Calculated properties

[WC] magnesium germanium arsenide [I4̄2d], keeping the MgSiAs₂ lattice: θD from the mean sound velocity = 263.4 K